DFT results

Compound  Case  Functional  Remark  Result
SiO2/Si(001) interface  Si dangling bond (backed by three Si, a model of the Pb1 centre) (charge 0; spin moment 1 μB; 0.7 Å into the Si from the interface; nearest its centre are Si at 0.0 Å, Si at 2.3 Å and Si at 2.3 Å) in a stack  PBEsol on HSE06 geometries  atoms' shifts narrowly missed their lab check; one small model of the interface  O 1s ΔBE due to the defect (initial state, single atom, r = 3.6 Å from the defect centre) -0.02 eV; Si 2p ΔBE due to the defect (initial state, single atom, r = 3.6 Å from the defect centre) 0.04 eV; mean defect-induced chemical shift of the oxygen 1s binding energy (initial state, 2 atoms at 3.7 Å from the defect centre) -0.01 eV; Si 2p ΔBE due to the defect (initial state, single atom, r = 3.9 Å from the defect centre) -0.01 eV; mean defect-induced chemical shift of the silicon 2p binding energy (initial state, 3 atoms at 4.0 Å from the defect centre) 0.01 eV; Si 2p ΔBE due to the defect (initial state, single atom, r = 4.1 Å from the defect centre) 0.01 eV
monoclinic HfO2(001) film on an amorphous SiO2 substrate  O vacancy with added 2 H (charge 0; 1.2 Å into the monoclinic HfO2 from the interface; nearest its centre are H at 0.8 Å, H at 1.1 Å and Hf at 1.8 Å) in a stack  PBEsol on HSE06 geometries  atoms' shifts narrowly missed their lab check; one small model of the interface  O 1s ΔBE due to the defect (initial state, single atom, r = 3.5 Å from the defect centre) 0.01 eV; Hf 4f ΔBE due to the defect (initial state, single atom, r = 3.7 Å from the defect centre) 0.06 eV; mean defect-induced chemical shift of the oxygen 1s binding energy (initial state, 2 atoms at 3.7 Å from the defect centre) -0.11 eV; Hf 4f ΔBE due to the defect (initial state, single atom, r = 4.0 Å from the defect centre) 0.00 eV; O 1s ΔBE due to the defect (initial state, single atom, r = 4.0 Å from the defect centre) 0.02 eV
SiO2 on the polar faces of 4H-SiC  interstitial H (charge 0; spin moment 1 μB; 0.3 Å into the amorphous SiO2 from the interface at the C face (000-1) of 4H-SiC; nearest its centre are H at 0.0 Å, C at 1.1 Å and O at 2.2 Å) in a stack  PBEsol on HSE06 geometries  atoms' shifts narrowly missed their lab check; one small model of the interface  O 1s ΔBE due to the defect (initial state, single atom, r = 2.7 Å from the defect centre) 0.06 eV; Si 2p ΔBE due to the defect (initial state, single atom, r = 3.2 Å from the defect centre) 0.05 eV; defect-induced C 1s BE shift without final-state effects (mean of 2 atoms 3.2 Å from the defect center, lower signed value of the 2 site types there) -0.03 eV; defect-induced initial-state C 1s binding-energy shift for one atom 3.2 Å from the defect center (higher-valued of 2 site types at that distance) 0.11 eV; defect-induced chemical shift of the carbon 1s binding energy (initial state, one atom, lower-valued of 2 environments at 3.3 Å from the defect centre) -0.09 eV; defect-induced initial-state C 1s binding-energy shift for one atom 3.3 Å from the defect center (higher-valued of 2 site types at that distance) 0.01 eV
TiN(001)–amorphous HfO2–TiN(001) junction  O vacancy (2.0 Å into the amorphous HfO2 from the electrode's outer plane; nearest its centre are O at 1.7 Å, Hf at 1.7 Å and Hf at 1.8 Å) in a stack  PBEsol on r²SCAN geometries  atoms' shifts narrowly missed their lab check; one small model of the interface; the stack has a lower, rebuilt form  O 1s ΔBE due to the defect (initial state, single atom, r = 3.5 Å from the defect centre) -0.06 eV; Ti 2p ΔBE due to the defect (initial state, single atom, r = 3.6 Å from the defect centre) -0.07 eV
amorphous InGaZnO4 with an amorphous Al2O3 overlayer  O vacancy with added N (charge +2; spin moment 1 μB; 2.5 Å into the amorphous Al2O3 from the interface; nearest its centre are N at 0.0 Å, O at 1.3 Å and Al at 1.9 Å) in a stack  PBEsol on HSE06 geometries  atoms' shifts narrowly missed their lab check; one small model of the interface; includes a wider rearrangement of the stack; atoms move off their sites  O 1s ΔBE due to the defect (initial state, single atom, r = 2.8 Å from the defect centre) 0.44 eV; In 3d ΔBE due to the defect (initial state, single atom, r = 2.9 Å from the defect centre) 0.72 eV; O 1s ΔBE due to the defect (initial state, single atom, r = 3.0 Å from the defect centre) 0.55 eV; defect-induced chemical shift of the oxygen 1s binding energy (initial state, one atom, lower-valued of 2 environments at 3.2 Å from the defect centre) 0.70 eV; defect-induced initial-state O 1s binding-energy shift for one atom 3.2 Å from the defect center (higher-valued of 2 site types at that distance) 1.18 eV; O 1s ΔBE due to the defect (initial state, single atom, r = 3.3 Å from the defect centre) 0.41 eV
amorphous Al2O3 with an amorphous HfO2 overlayer  O vacancy (charge +2; 0.3 Å into the amorphous Al2O3 from the interface; nearest its centre are O at 0.2 Å, Al at 1.7 Å and Hf at 2.1 Å) in a stack  PBEsol on HSE06 geometries  atoms' shifts narrowly missed their lab check; one small model of the interface; includes a wider rearrangement of the stack; atoms move off their sites; the defect has rebonded away from its first site  O 1s ΔBE due to the defect (initial state, single atom, r = 2.7 Å from the defect centre) 0.09 eV; O 1s ΔBE due to the defect (initial state, single atom, r = 2.9 Å from the defect centre) 0.39 eV; defect-induced chemical shift of the oxygen 1s binding energy (initial state, one atom, lower-valued of 2 environments at 3.0 Å from the defect centre) -0.20 eV; defect-induced initial-state O 1s binding-energy shift for one atom 3.0 Å from the defect center (higher-valued of 2 site types at that distance) 0.22 eV; O 1s ΔBE due to the defect (initial state, single atom, r = 3.2 Å from the defect centre) 0.22 eV; defect-induced initial-state O 1s binding-energy shift for one atom 3.3 Å from the defect center (3rd highest value among 3 site types at that distance) 0.09 eV
SiO2/Si0.75Ge0.25(001) strained to Si  O vacancy (charge 0; 2.7 Å into the amorphous SiO2 from the interface; nearest its centre are Si at 1.2 Å, Si at 1.5 Å and O at 2.1 Å) in a stack  PBEsol on HSE06 geometries  atoms' shifts narrowly missed their lab check; one small model of the interface; the alloy is an ordered stand-in  defect-induced chemical shift of the oxygen 1s binding energy (initial state, one atom, lower-valued of 2 environments at 2.6 Å from the defect centre) -0.05 eV; defect-induced initial-state O 1s binding-energy shift for one atom 2.6 Å from the defect center (higher-valued of 2 site types at that distance) 0.01 eV; O 1s ΔBE due to the defect (initial state, single atom, r = 3.2 Å from the defect centre) 0.06 eV; Si 2p ΔBE due to the defect (initial state, single atom, r = 3.4 Å from the defect centre) 0.12 eV; Si 2p ΔBE due to the defect (initial state, single atom, r = 3.7 Å from the defect centre) 0.05 eV; O 1s ΔBE due to the defect (initial state, single atom, r = 3.7 Å from the defect centre) 0.01 eV
Al-doped HfO2/SiO2/Si(001)  Si dangling bond (backed by three Si) (charge -1; 0.4 Å into the Si from the Si/SiO2 interface at the channel's lower face; nearest its centre are Si at 0.0 Å, Si at 2.3 Å and Si at 2.4 Å) in a stack  PBEsol on HSE06 geometries  atoms' shifts narrowly missed their lab check; one small model of the interface  O 1s ΔBE due to the defect (initial state, single atom, r = 3.4 Å from the defect centre) -0.21 eV; O 1s ΔBE due to the defect (initial state, single atom, r = 3.5 Å from the defect centre) -0.22 eV; mean defect-induced chemical shift of the silicon 2p binding energy (initial state, 2 atoms at 3.7 Å from the defect centre) -0.36 eV; defect-induced Si 2p BE shift without final-state effects (mean of 2 atoms 3.8 Å from the defect center, lower signed value of the 2 site types there) -0.32 eV; defect-induced initial-state Si 2p binding-energy shift for one atom 3.8 Å from the defect center (higher-valued of 2 site types at that distance) -0.13 eV; defect-induced chemical shift of the silicon 2p binding energy (initial state, one atom, lower-valued of 2 environments at 3.9 Å from the defect centre) -0.32 eV
amorphous InGaZnO4 with an amorphous SiO2 overlayer  interstitial H (charge +1; 6.0 Å into the amorphous InGaZnO4 from the interface; nearest its centre are H at 0.0 Å, O at 1.0 Å and O at 1.9 Å) in a stack  PBEsol on HSE06 geometries  atoms' shifts narrowly missed their lab check; one small model of the interface  O 1s ΔBE due to the defect (initial state, single atom, r = 1.0 Å from the defect centre) 1.15 eV; O 1s ΔBE due to the defect (initial state, single atom, r = 1.9 Å from the defect centre) 0.44 eV; defect-induced chemical shift of the zinc 2p binding energy (initial state, one atom, lower-valued of 2 environments at 2.4 Å from the defect centre) 0.24 eV; defect-induced initial-state Zn 2p binding-energy shift for one atom 2.4 Å from the defect center (higher-valued of 2 site types at that distance) 0.47 eV; In 3d ΔBE due to the defect (initial state, single atom, r = 2.5 Å from the defect centre) 0.34 eV; O 1s ΔBE due to the defect (initial state, single atom, r = 2.6 Å from the defect centre) 0.36 eV
orthorhombic Hf0.5Zr0.5O2(100) on amorphous SiO2  O vacancy (charge 0; 2.1 Å into the amorphous SiO2 from the interface; nearest its centre are Si at 1.3 Å, Si at 1.4 Å and O at 2.1 Å) in a stack  PBEsol on HSE06 geometries  atoms' shifts narrowly missed their lab check; one small model of the interface; the alloy is an ordered stand-in  O 1s ΔBE due to the defect (initial state, single atom, r = 2.8 Å from the defect centre) -0.01 eV; Si 2p ΔBE due to the defect (initial state, single atom, r = 3.8 Å from the defect centre) 0.24 eV; defect-induced chemical shift of the silicon 2p binding energy (initial state, one atom, lower-valued of 2 environments at 4.0 Å from the defect centre) 0.05 eV; defect-induced initial-state Si 2p binding-energy shift for one atom 4.0 Å from the defect center (higher-valued of 2 site types at that distance) 0.11 eV; defect-induced chemical shift of the zirconium 3d binding energy (initial state, one atom, lower-valued of 2 environments at 4.1 Å from the defect centre) -0.03 eV; defect-induced initial-state Zr 3d binding-energy shift for one atom 4.1 Å from the defect center (higher-valued of 2 site types at that distance) 0.07 eV
amorphous Al2O3 sandwiched between TiN(001) electrodes with 5.2 additional O atoms/nm²  interstitial H (2.5 Å into the amorphous Al2O3 from the electrode's outer plane; nearest its centre are H at 0.0 Å, O at 1.0 Å and O at 1.5 Å) in a stack  PBEsol on r²SCAN geometries  atoms' shifts narrowly missed their lab check; one small model of the interface; the stack has a lower, rebuilt form  O 1s ΔBE due to the defect (initial state, single atom, r = 1.0 Å from the defect centre) 1.94 eV; O 1s ΔBE due to the defect (initial state, single atom, r = 1.5 Å from the defect centre) 0.35 eV; Al 2p ΔBE due to the defect (initial state, single atom, r = 2.1 Å from the defect centre) 0.76 eV; Al 2p ΔBE due to the defect (initial state, single atom, r = 2.3 Å from the defect centre) 0.48 eV; O 1s ΔBE due to the defect (initial state, single atom, r = 2.4 Å from the defect centre) 0.03 eV; Al 2p ΔBE due to the defect (initial state, single atom, r = 2.4 Å from the defect centre) 0.43 eV
amorphous InGa3Zn2O8 with an amorphous HfO2 overlayer  O vacancy (charge 0; 2.5 Å into the amorphous InGa3Zn2O8 from the interface; nearest its centre are Zn at 1.6 Å, In at 1.6 Å and Ga at 2.1 Å) in a stack  PBEsol on HSE06 geometries  atoms' shifts narrowly missed their lab check; one small model of the interface  defect-induced initial-state O 1s binding-energy shift averaged over 2 atoms 2.8 Å from the defect center (higher-valued of 2 site types at that distance) 0.28 eV; mean defect-induced chemical shift of the oxygen 1s binding energy (initial state, 2 atoms at 2.9 Å from the defect centre) 0.18 eV; defect-induced chemical shift of the oxygen 1s binding energy (initial state, one atom, lower-valued of 2 environments at 3.0 Å from the defect centre) 0.04 eV; defect-induced initial-state O 1s binding-energy shift for one atom 3.0 Å from the defect center (higher-valued of 2 site types at that distance) 0.20 eV; O 1s ΔBE due to the defect (initial state, single atom, r = 3.3 Å from the defect centre) 0.13 eV; defect-induced chemical shift of the zinc 2p binding energy (initial state, one atom, lower-valued of 2 environments at 3.4 Å from the defect centre) 0.06 eV